First-principles data

Within r²SCAN+rVV10, SbP₅ in #8 is found to have a gap slope with pressure of -565 meV/GPa, a calculated gap slope with log volume of 7.29 eV, a calculated least direct gap slope with log volume of 6.84 eV and a hydrostatic bulk modulus of 12.9 GPa.
Y₂Pd₃Ga₅ in #72 was studied in r2SCAN, where its mean Bader basin volume (Y) equals 16.2 Å³, its mean Bader basin volume (Pd) equals 21.2 Å³ and its mean Bader basin volume (Ga) equals 17.2 Å³.
zinc-blende cobalt mononitride was studied in r2SCAN, where its wavelength (dip in reflectance) equals 420 nm and its reflectance (dip in reflectance) equals 59 %.
Sc4Au3Ge in R-3m was studied in r2SCAN, where its permittivity at 633 nm (ε1) equals 2.8 and its permittivity at 633 nm (ε2) equals 9.8.
Within r2SCAN, YSc₄Rh₂ in #11 is found to have a mean Bader charge (Y) of 1.42 e, a mean Bader charge (Sc) of 1.13 e and a mean Bader charge (Rh) of -2.98 e.
Within r²SCAN+rVV10, RaPb₂S₃ in #71 is found to have a mean Bader charge (Ra) of 1.49 e, a mean Bader charge (Pb) of 1.04 e and a mean Bader charge (S) of -1.19 e.
BaCa₂Mg₂In₂ in #166 was studied in r2SCAN, where its volume equals 33.2 Å³/atom.
Within r2SCAN, Ba₂Rh₃PdSn₄ in #115 is found to have a permittivity at 633 nm (ε1) of -6.8 and a permittivity at 633 nm (ε2) of 11.
Within HSE06, K₂CaCr₂O₈·2H₂O in #2 is found to have a calculated band gap of 4.51 eV.
Within r2SCAN, CaLa₂Si₂ in #127 is found to have an energy of formation of -0.75 eV/atom.
W7Cr in R-3m was studied in r2SCAN, where its unscreened plasma energy of free electrons equals 6.44 eV, its lowest plasmon equals 10.48 eV, its sunlight absorbed by an opaque piece equals 38 %, its daylight through a 10 nm film equals 16 %, its width of hyperbolic range equals 0.00 eV and its mean interband ε2 from 800 to 2500 nm equals 26.
The 121Sb Mössbauer spectrum of Sr2EuSbO6 in P21/c was studied in r2SCAN, where its isomer shift against InSb (Sb) equals 8.17 mm/s, its quadrupole coupling (Sb) equals 0.49 mm/s, its field gradient Vzz (Sb) equals 1.13 ×10²¹ V/m² and its field gradient's asymmetry (Sb) equals 0.98.
Within r2SCAN, Y₄Mg₂C in #65 is found to have a plasma frequency of 0.95 eV, a rms Fermi velocity of 1.50 ×10⁵ m/s, a resistivity times mean free path of 94.3 ×10⁻¹⁶ Ω m², a lowest plasma frequency of 0.88 eV, a highest plasma frequency of 1.05 eV and a resistivity times mean free path along best axis of 76.7 ×10⁻¹⁶ Ω m².
BaPbMnSe₃ in #63 was studied in r²SCAN+rVV10, where its electron density of states mass equals 2.2 m_e, its effective density of conduction states at 300 K equals 8.4e+19 per cm³, its distance to the next conduction band of its spin equals 0.01 eV, its hole mass equals 0.68 m_e, its hole density of states mass equals 1.1 m_e and its effective density of valence states at 300 K equals 3e+19 per cm³.
Within r2SCAN, MnPd₆Zn₅ in #65 is found to have a net moment of 0.00 μB/atom.
EuHfO₃ in #74 was studied in r²SCAN shifted to the HSE06 gap, where its refractive index at long wavelengths equals 2.13, its electronic permittivity equals 4.55, its refractive index at 589 nm equals 2.29, its birefringence at long wavelengths equals 0.016, its birefringence at 589 nm equals 0.046 and its onset of direct absorption at 1 per μm equals 2.22 eV.